Computed values

Within HSEsol, defect chalcopyrite CdAl₂S₄ in I4̄, No. 82 is found to have a magnetic moment of 0.00 μB/atom.
trigonal In₂ThN₂ in P3m1, No. 156 was studied in r²SCAN, where its magnetic moment equals 0.00 μB/atom.
cubic Ca₂N in Pa3̄, No. 205 was studied in r²SCAN+rVV10, where its magnetic moment equals 0.00 μB/atom.
Within r²SCAN, Zr5Ni6Sn5 in I-4m2 is found to have a magnetic moment of 0.00 μB/atom.